{"formula": "triclinic CaGe2O5", "case": "point defect Ca_Ge, on the 1a site, fractional coordinates 0, 0, 0", "xc": "r2SCAN with HSE06 band edges", "zero phonon line (electron capture at charge -1) [eV]": 2.50, "relaxation energy (electron capture at charge -1) [eV]": 1.31, "mean phonon energy (electron capture at charge -1) [meV]": 65, "lower bound on the Huang Rhys factor (electron capture at charge -1)": 20.3, "classical barrier to nonradiative capture (electron capture at charge -1) [eV]": 0.27, "emission peak if radiative (electron capture at charge -1) [eV]": 1.19}
{"formula": "baddeleyite-type HfO2", "case": "nearest-neighbor Ca_Hf–S_O pair", "xc": "HSE06", "remark": "the host may rearrange around Ca_Hf(0)", "binding energy (positive if they attract) (between neutral defects) [eV]": 3.37}